Simulation summary

polar orthorhombic (Pca21) HfO2 with Bi on 12.5% of the cation sites and compensating vacancies on 3.12% of the O sites, stress-free, one quasi-random Hf28Bi4O62 cell, single domain, axis 1 the long one and 3 along the polarization as counted from fluorite; HSE06 (remark: not checked against measurements); elastic constant C11: 246 GPa; elastic constant C22: 340 GPa; elastic constant C33: 335 GPa; elastic constant C23: 116 GPa; elastic constant C13: 68 GPa; elastic constant C12: 109 GPa
AlN (wurtzite), Zn content 16.7% and Zr content 16.7% of cation sites, (0001) thin film under -1% biaxial strain, one quasirandom Al32Zn8Zr8N48 supercell, monodomain state; r2SCAN+rVV10 (remark: not checked against measurements); elastic constant C11: 323 GPa; elastic constant C12: 152 GPa; elastic constant C13: 126 GPa; elastic constant C33: 290 GPa; elastic constant C44: 87 GPa
polar orthorhombic (Pca21) HfO2 with La on 12.5% of the cation sites and compensating vacancies on 3.12% of the O sites, σ = 0, Hf28La4O62 SQS (one configuration), monodomain, direction 1 = longest axis, direction 3 = +P defined from the fluorite structure; LDA (remark: not checked against measurements; the polar phase is strongly distorted); elastic constant C11: 340 GPa; elastic constant C22: 373 GPa; elastic constant C33: 377 GPa; elastic constant C23: 145 GPa; elastic constant C13: 141 GPa; elastic constant C12: 137 GPa
GaN (wurtzite, P6_3mc), (0001) film strained biaxially by +1%, no domain walls; r2SCAN+rVV10 (remark: not checked against measurements); elastic constant C11: 347 GPa; elastic constant C12: 121 GPa; elastic constant C13: 94 GPa; elastic constant C33: 383 GPa; elastic constant C44: 99 GPa
polar orthorhombic (space group No. 29, Pca2_1) Hf0.5Zr0.5O2 containing Nb on 12.5% of cation sites and compensating cation-site vacancies on 3.12% of cation sites, σ = 0, Zr14Hf13Nb4O64 SQS (one configuration), monodomain, direction 1 = longest axis, direction 3 = +P defined from the fluorite structure; r2SCAN+rVV10 (remark: not checked against measurements); elastic constant C11: 335 GPa; elastic constant C22: 349 GPa; elastic constant C33: 346 GPa; elastic constant C23: 107 GPa; elastic constant C13: 88 GPa; elastic constant C12: 121 GPa
polar orthorhombic (Pca21) Hf0.5Zr0.5O2 with Ca on 6.25% of the cation sites and W on 6.25% of the cation sites, σ = 0, Hf14Zr14Ca2W2O64 SQS (one configuration), monodomain, direction 1 = longest axis, direction 3 = +P defined from the fluorite structure; LDA (remark: not checked against measurements); elastic constant C11: 383 GPa; elastic constant C22: 383 GPa; elastic constant C33: 366 GPa; elastic constant C23: 131 GPa; elastic constant C13: 125 GPa; elastic constant C12: 156 GPa
polar orthorhombic (Pca21) ZrO2 with Sc on 18.8% of the cation sites and compensating vacancies on 4.69% of the O sites, σ = 0, Zr26Sc6O61 SQS (one configuration), monodomain, direction 1 = longest axis, direction 3 = +P defined from the fluorite structure; r2SCAN (remark: not checked against measurements; a more distorted form of the stress-free polar phase is lower); elastic constant C11: 275 GPa; elastic constant C22: 372 GPa; elastic constant C33: 387 GPa; elastic constant C23: 124 GPa; elastic constant C13: 89 GPa; elastic constant C12: 126 GPa
polar orthorhombic (Pca21) HfO2 with Gd on 6.25% of the cation sites and compensating vacancies on 1.56% of the O sites, (111) film at +2% biaxial strain, one quasi-random Hf30Gd2O63 cell, single domain, axis 1 the long one and 3 along the polarization as counted from fluorite; PBEsol (remark: not checked against measurements); elastic constant C11: 285 GPa; elastic constant C22: 356 GPa; elastic constant C33: 356 GPa; elastic constant C23: 108 GPa; elastic constant C13: 78 GPa; elastic constant C12: 103 GPa